Calculated properties

RPBE gives Ru at the symmetric Σ7 [-111] tilt grain boundary on the (321) plane in bcc Mo (one impurity atom per 0.93 nm²) (remark: the same calculation in r2SCAN missed its lab check) a segregation energy from a substitutional site in bulk Mo (negative if bound) (most stable site) of -0.90 eV.